We ran r2SCAN on LaSbTe (space group Pnma) and found that its cell volume per atom is 31.9 Å^3/atom.